Computed values

rev-vdW-DF2 predicts that an ordered monolayer of the phosphonic acid C11H26NO3P (R-PO(OH)2 → RPO3H* + H*, R = 11-aminoundecyl, H* on a surface anion) on clean (001) surface of monoclinic HfO2 (coverage 3.79 molecules nm⁻², 1 per surface cell) (remark: this kind of calculation missed its lab check; such tilts were far too large) has a polar angle of the tail axis measured from the substrate normal of 49 deg.